DFT results

crystal	case	method	remark	stable charge with the Fermi level at the VBM of Si [e]	stable charge with the Fermi level at the CBM of Si [e]
interstitial H near the interface of HfO₂/SiO₂ on Si(001)	0.2 Å into Si from interface 1, upper Si(001)/SiO₂ interface, 2 Si bonds at q = +1, 1 Si bonds at q = -1	r2SCAN meta-GGA	one site in one model; shallow levels aren't counted	1	-1
silicon vacancy close to the Si(110)/SiO₂ interface	6.7 Å on the Si side of interface 1, site bonded to 4 Si atoms	r2SCAN meta-GGA	one site in one model; shallow levels aren't counted; a nearby site is lower; a lower state of another sort isn't counted	1	-2